{"formula": "tetragonal Ba₂BeN₂", "sg": "I4/mmm", "xc": "r2SCAN", "volumetric mass density [g/cm3]": 5.06, "ΔE vs. competing phases [meV per atom]": 30, "cohesive energy [eV atom⁻¹]": 4.35}
{"formula": "tetragonal Mn₄Ge", "sg": "I4/m", "xc": "r2SCAN", "volumetric mass density [g/cm3]": 6.82, "cohesive energy [eV atom⁻¹]": 3.49, "density of states at the Fermi level [per eV per atom]": 0.438}
{"formula": "monoclinic TiSe₃ (titanium triselenide)", "sg": "P2₁/m", "xc": "rev-vdW-DF2", "volumetric mass density [g/cm3]": 5.55, "ΔE vs. competing phases [meV per atom]": 8, "density of states at the Fermi level [per eV per atom]": 0.25}
{"formula": "trigonal Hf₃BN₂", "sg": "P3̄m1", "xc": "r2SCAN", "volumetric mass density [g/cm3]": 12.80, "ΔE vs. competing phases [meV per atom]": 70, "cohesive energy [eV atom⁻¹]": 7.32, "density of states at the Fermi level [per eV per atom]": 0.19}
{"formula": "hexagonal Pd₅AgSn₃", "sg": "P6₃/mcm", "xc": "r2SCAN", "volumetric mass density [g/cm3]": 10.72, "ΔE vs. competing phases [meV per atom]": 23, "cohesive energy [eV atom⁻¹]": 4.10, "density of states at the Fermi level [per eV per atom]": 0.28}
{"formula": "Hf3ZrN", "sg": "P2/m", "xc": "r2SCAN+rVV10", "volumetric mass density [g/cm3]": 11.53, "ΔE vs. competing phases [meV per atom]": 8, "cohesive energy [eV atom⁻¹]": 7.04, "density of states at the Fermi level [per eV per atom]": 0.49}
{"formula": "MgSnP2", "sg": "I-42d", "xc": "r2SCAN+rVV10", "volumetric mass density [g/cm3]": 3.44, "ΔE vs. competing phases [meV per atom]": -3, "cohesive energy [eV atom⁻¹]": 3.50}
{"formula": "tetragonal Cu₈Sn", "sg": "I4/mmm", "xc": "PBEsol", "volumetric mass density [g/cm3]": 9.32, "ΔE vs. competing phases [meV per atom]": 30, "density of states at the Fermi level [per eV per atom]": 0.30}
{"formula": "rhombohedral GaSn₂Bi", "sg": "R3m", "xc": "r2SCAN", "volumetric mass density [g/cm3]": 6.32, "ΔE vs. competing phases [meV per atom]": 18, "cohesive energy [eV atom⁻¹]": 2.88, "density of states at the Fermi level [per eV per atom]": 0.06}
{"formula": "Sc2V3O8", "sg": "P-1", "xc": "r2SCAN+U", "volumetric mass density [g/cm3]": 4.34, "ΔE vs. competing phases [meV per atom]": 9}
{"formula": "monoclinic Li₁₂AgPa₃Se₁₆", "sg": "C2", "xc": "r2SCAN", "volumetric mass density [g/cm3]": 5.15, "ΔE vs. competing phases [meV per atom]": 69, "cohesive energy [eV atom⁻¹]": 3.82}
{"formula": "triclinic ordered Sb₂Se₂.₂₅S₀.₇₅", "sg": "P1̄", "xc": "r2SCAN+rVV10", "volumetric mass density [g/cm3]": 5.44, "ΔE vs. competing phases [meV per atom]": 3, "cohesive energy [eV atom⁻¹]": 3.09}